First-principles data

[r²SCAN] CdI2-type SnSe2: electron-phonon coupling strength calculated with r2SCAN for 0.05 added electrons per atom = 0.38, r2SCAN logarithmically averaged phonon energy ħω_log with 0.05 added electrons per atom = 13.5 meV, anisotropic Tc at a doping of 0.05 electrons per atom (r2SCAN) = 0.4 K, superconducting critical temperature Tc with 0.05 added electrons per atom in r2SCAN = 0.4 K